DFT results

| Compound | Case | Theory | Remark | Core-level O 1s binding-energy shift (relative to its element's mean in the defect-free film) [eV] |
|---|---|---|---|---|
| amorphous InGaZnO_x (In/Ga/Zn molar ratio 5/1/6) | O atom (neighbours Ga at 1.82 Å (which has 4 O), Zn at 1.90 Å (4 O), In at 2.16 Å (5 O); 2.71 Å from the defect) at interstitial H (charge -1; as H on metal; nearest metals Zn at 1.7 Å, Zn at 1.7 Å, Ga at 2.8 Å, Zn at 3.0 Å and In at 3.1 Å) | LAK ΔSCF on r2SCAN geometries | not checked against measurements; a learned potential made the glass; usually not the lowest form at this charge; without the cell's charged background, about 0.2 eV higher per unit of positive charge | -0.25 |
| reduced-density amorphous InGaZnO$_4$ (ρ = 4.75 g cm⁻³) | O atom (of a hydroxyl; neighbours Zn at 1.90 Å (which has 4 O), In at 2.15 Å (5 O); H at 0.989 Å; 0.99 Å from the defect) at interstitial H (charge -1; as a hydroxyl; nearest metals Zn at 2.6 Å, In at 2.8 Å, In at 2.8 Å, Zn at 2.9 Å and Zn at 3.1 Å) | HSE06 ΔSCF on r2SCAN geometries | a learned potential made the glass; it may ionize in a larger cell; metals trap two of the electrons, and in HSE06 such forms are almost never as stable as charge +1; without the cell's charged background, about 0.2 eV higher per unit of positive charge | -0.02 |